r2SCAN0 predicts that ScInN2 (P4/mmm) (-1% uniaxial strain along [110]) has a computed minimum direct band gap of 3.035 eV.
DFT (LDA) gives ordered Al0.5In0.5N (#123) a computed minimum direct band gap of 2.145 eV. As measured, Al0.5In0.5N (alloy, wurtzite, P63mc) has an optical gap of 2.56 eV (film, sputtered on sapphire, degenerate n-type 10^20-10^21 cm-3, Burstein-Moss shifted).
hybrid DFT (HSE06) gives hafnium disulphide (#186) a computed minimum direct band gap of 2.772 eV.
HSE06@PBE predicts that Ga7Te10 (R32) has a computed minimum direct band gap of 1.626 eV.